Simulation summary

Hf2NiP [P21/m] was studied in DFT (r2SCAN), where its formation energy per atom equals -1.04 eV/atom.
pyrochlore Ta2Ca2O7 was studied in an optimally tuned hybrid (PBE-based), where its tuned short-range Hartree–Fock exchange fraction equals 31.4 % and its spread of the WF selected for tuning equals 1.15 Å².